r2SCAN+rVV10 predicts that monoclinic AcSiS3 [P21/c] has a nearest neighbours (Si–S) of 2.11 Å and a nearest neighbours (Ac–S) of 3.03 Å.

r2SCAN+rVV10 gives monoclinic SrAu2(NH3)2 [C2/m] a calculated band gap of 0.00 eV.